DFT results

DFT-LDA gives the (010) surface of Al₅Co₄Ir (space group Cmmm, No. 65) (10.1 Å film) a DOS near EF (about ±0.2 eV) of 0.622 states/eV per atom.
r2SCAN meta-GGA gives Mg2Pt (space group I4/mcm) (remark: doubtful) a DOS near EF (about ±0.2 eV) of 0.175 states/eV per atom.
HSE06 hybrid DFT gives a (0001) slab of Sn₄Cu₂Au (about 9 Å thick (on the ordered crystal's own axes), with Pb for the outermost Sn) a DOS near EF (about ±0.2 eV) of 0.353 states/eV per atom.
vdW-DF-C09 gives a (110) slab of InAgAuY (about 10 Å thick, with Pd for the outermost Ag) a DOS near EF (about ±0.2 eV) of 0.541 states/eV per atom.
HSE06 hybrid DFT gives the (110) surface of Al₂AgMn (space group P4/mmm, No. 123) (9.8 Å film) (remark: doubtful) a DOS near EF (about ±0.2 eV) of 0.292 states/eV per atom and an electron spin polarization in an energy window around EF of -21.97 %.
optB88-vdW gives a sheet of RuS (space group P4/nmm) (2 layers) a DOS near EF (about ±0.2 eV) of 0.295 states/eV per atom.
MS-B86bl gives Ru₃Nb₅ (space group P4/mmm, No. 123) a DOS near EF (about ±0.2 eV) of 1.091 states/eV per atom.
vdW-DF2 gives a (0001) slab of Co₃Nb (about 14 Å thick) a DOS near EF (about ±0.2 eV) of 1.090 states/eV per atom, an electron spin polarization in an energy window around EF of -21.60 % and a maximum site-projected spin moment of 0.848 μB.